Calculated properties

We ran PBEsol+D3 on BaMgO2 (Pmma) (remark: doubtful: it includes the strain energy of another functional's geometry) and found that its mixing enthalpy with respect to P63/mmc BaO and P63/mmc MgO is 541.7 meV per atom.